Simulation summary

formula, symmetry, theory, result
VNa5O4F2, Amm2, r2SCAN shifted to the HSE06 gap, refractive index at long wavelengths 1.60; electronic permittivity 2.57; refractive index at 589 nm 1.63; birefringence at long wavelengths 0.023; birefringence at 589 nm 0.026; Abbe number 33
Cs3LaI6, P42/m, r2SCAN+rVV10 shifted to the HSE06 gap, refractive index at long wavelengths 1.90; electronic permittivity 3.60; refractive index at 589 nm 1.96; birefringence at long wavelengths 0.012; birefringence at 589 nm 0.013; Abbe number 20
RbGeH2, C2, r2SCAN+rVV10 shifted to the HSE06 gap, refractive index at long wavelengths 1.93; electronic permittivity 3.74; refractive index at 589 nm 2.08; birefringence at long wavelengths 0.285; birefringence at 589 nm 0.442; Abbe number 6.9
HgBaKAs, F-43m, r2SCAN shifted to the HSE06 gap with spin–orbit coupling, refractive index at long wavelengths 3.86; electronic permittivity 14.9; refractive index at 589 nm 4.43; onset of direct absorption at 1 per μm 1.24 eV; computed onset above band gap 0.21 eV; onset of direct absorption at 10 per μm 1.34 eV
lanthanum sesquichloride, C2/m, r2SCAN+rVV10 shifted to the HSE06 gap, refractive index at long wavelengths 2.89; electronic permittivity 8.38; refractive index at 589 nm 2.31; birefringence at long wavelengths 0.199; birefringence at 589 nm 0.482; onset of direct absorption at 1 per μm 0.93 eV
CaRb6O4, P63mc, r2SCAN shifted to the HSE06 gap, refractive index at long wavelengths 1.76; electronic permittivity 3.09; refractive index at 589 nm 1.81; birefringence at long wavelengths 0.020; birefringence at 589 nm 0.026; Abbe number 18
La2PbAt2, P-3m1, r2SCAN+rVV10 shifted to the HSE06 gap, refractive index at long wavelengths 3.55; electronic permittivity 12.6; refractive index at 589 nm 2.57; birefringence at long wavelengths 0.738; birefringence at 589 nm 1.042; onset of direct absorption at 1 per μm 0.70 eV
C10H18O5, C2, r2SCAN+rVV10 shifted to the HSE06 gap, refractive index at long wavelengths 1.57; electronic permittivity 2.46; refractive index at 589 nm 1.58; birefringence at long wavelengths 0.034; birefringence at 589 nm 0.035; Abbe number 76
TlAg2CdCl8, P2/m, r2SCAN+rVV10 shifted to the HSE06 gap, refractive index at long wavelengths 3.06; electronic permittivity 9.38; refractive index at 589 nm 2.45; birefringence at long wavelengths 2.233; birefringence at 589 nm 1.334; onset of direct absorption at 1 per μm 0.61 eV
C4H12O10Sr, P-1, r2SCAN+rVV10 shifted to the HSE06 gap, refractive index at long wavelengths 1.55; electronic permittivity 2.39; refractive index at 589 nm 1.56; birefringence at long wavelengths 0.114; birefringence at 589 nm 0.120; Abbe number 65
SnAuYS3, Cmcm, r2SCAN shifted to the HSE06 gap, refractive index at long wavelengths 3.06; electronic permittivity 9.35; refractive index at 589 nm 3.93; birefringence at long wavelengths 0.162; birefringence at 589 nm 0.502; onset of direct absorption at 1 per μm 2.03 eV
AuBiTe2, R-3m, r2SCAN shifted to the HSE06 gap with spin–orbit coupling, refractive index at long wavelengths 3.86; electronic permittivity 14.9; refractive index at 589 nm 4.73; birefringence at long wavelengths 0.083; birefringence at 589 nm 1.473; onset of direct absorption at 1 per μm 0.87 eV
NdPr2Tl3Te6, C2/m, r2SCAN+rVV10 shifted to the HSE06 gap, refractive index at long wavelengths 2.99; electronic permittivity 8.96; refractive index at 589 nm 3.55; birefringence at long wavelengths 0.008; birefringence at 589 nm 0.007; onset of direct absorption at 1 per μm 2.18 eV
Mn3Li2I8, R-3m, r2SCAN+U+rVV10 shifted to the HSE06 gap, refractive index at long wavelengths 2.08; electronic permittivity 4.34; refractive index at 589 nm 2.16; birefringence at long wavelengths 0.000; birefringence at 589 nm 0.000; Abbe number 19
CrCaCs2Br6, C2/m, r2SCAN+U+rVV10 shifted to the HSE06 gap, refractive index at long wavelengths 1.75; electronic permittivity 3.06; refractive index at 589 nm 1.78; birefringence at long wavelengths 0.027; birefringence at 589 nm 0.029; Abbe number 29
Np3NaRb2O12, R-3m, r2SCAN shifted to the HSE06 gap with spin–orbit coupling, refractive index at long wavelengths 2.05; electronic permittivity 4.21; refractive index at 589 nm 2.21; birefringence at long wavelengths 0.156; birefringence at 589 nm 0.298; onset of direct absorption at 1 per μm 2.52 eV
Mn3CoLi4O8, C2/m, r2SCAN+U shifted to the HSE06 gap, refractive index at long wavelengths 2.18; electronic permittivity 4.75; refractive index at 589 nm 2.34; birefringence at long wavelengths 0.182; birefringence at 589 nm 0.222; onset of direct absorption at 1 per μm 2.29 eV
Y2MgPtO6, R3, r2SCAN shifted to the HSE06 gap, refractive index at long wavelengths 2.10; electronic permittivity 4.42; refractive index at 589 nm 2.15; birefringence at long wavelengths 0.052; birefringence at 589 nm 0.054; Abbe number 30
Sn2CeNaBr8, P2/m, r2SCAN+U shifted to the HSE06 gap, refractive index at long wavelengths 1.96; electronic permittivity 3.84; refractive index at 589 nm 2.03; birefringence at long wavelengths 0.023; birefringence at 589 nm 0.030; Abbe number 19
BaRbAsSe4, P21/m, r2SCAN+rVV10 shifted to the HSE06 gap, refractive index at long wavelengths 2.29; electronic permittivity 5.25; refractive index at 589 nm 2.50; birefringence at long wavelengths 0.134; birefringence at 589 nm 0.198; onset of direct absorption at 1 per μm 1.90 eV
PaTl2Cl6, P21/c, r2SCAN+rVV10 shifted to the HSE06 gap, refractive index at long wavelengths 1.84; electronic permittivity 3.40; refractive index at 589 nm 1.88; birefringence at long wavelengths 0.007; birefringence at 589 nm 0.008; Abbe number 36
MnCsSe2, C2/c, r2SCAN+rVV10 shifted to the HSE06 gap, refractive index at long wavelengths 2.46; electronic permittivity 6.04; refractive index at 589 nm 2.57; birefringence at long wavelengths 0.543; birefringence at 589 nm 0.965; onset of direct absorption at 1 per μm 1.14 eV
AgYBaTe3, Cmcm, r2SCAN+rVV10 shifted to the HSE06 gap, refractive index at long wavelengths 2.81; electronic permittivity 7.89; refractive index at 589 nm 3.18; birefringence at long wavelengths 0.061; birefringence at 589 nm 0.018; onset of direct absorption at 1 per μm 1.78 eV
NpCs4F10, I4/m, r2SCAN shifted to the HSE06 gap, refractive index at long wavelengths 1.65; electronic permittivity 2.71; refractive index at 589 nm 1.42; birefringence at long wavelengths 0.057; birefringence at 589 nm 0.205; onset of direct absorption at 1 per μm 1.70 eV